Calculated properties

With GFN1-xTB (tight binding), we obtain for $\mathrm{Se_{W}}$ (q = 0) in hexagonal Mo1 Nb1 Se8 W2 (P-6m2, No. 187) (36-site supercell) a density of states within about 0.4 eV of the Fermi level of 0.394 states/eV per atom. With GGA-PBE, we obtain for $\mathrm{Ga_{Al}}$ (site 1 of 3) in rhombohedral Al6 Zn1 (R-3m, No. 166) (1 of 24 replaced) a density of states within about 0.4 eV of the Fermi level of 0.362 states/eV per atom. With GGA-PBE, we obtain for $\mathrm{S_{I}}$ in tetragonal I2 N2 Na1 Sc1 (P4/mbm, No. 127) (x_S = 12.5%) a density of states within about 0.4 eV of the Fermi level of 0.426 states/eV per atom. Calculations on $\mathrm{Zr_{Ti}}$ in monoclinic Si4 Ta1 Ti1 (P2/c, No. 13) (x_Zr = 25%) with r2SCAN meta-GGA yield a density of states within about 0.4 eV of the Fermi level of 0.256 states/eV per atom. With rev-vdW-DF2, we obtain for a neutral H interstitial in Ti2SeS (Imm2) (32-atom cell) a density of states within about 0.4 eV of the Fermi level of 0.370 states/eV per atom. Calculations on $\mathrm{As_{Ge}}$ (next to 3 Hf and 1 Sn) in rhombohedral Ge2 Hf1 Sn1 (R3m, No. 160) (x_As = 12.5%) with GGA-PBE yield a density of states within about 0.4 eV of the Fermi level of 0.293 states/eV per atom. With GGA-PBEsol, we obtain for MoWPt4NiSi5 (Pm) a density of states within about 0.4 eV of the Fermi level of 0.438 states/eV per atom and an energy of mixing from Mo2Pt4NiSi5 and W2Pt4NiSi5 in the Pm structure of -4.260 meV/atom. Calculations on rock-salt CdO with WC yield a density of states within about 0.4 eV of the Fermi level of 0.297 states/eV per atom.